When Mg20Sb13 [P-1, #2] is calculated with r²SCAN+rVV10, the magnetic moment is 0.0 μB per atom.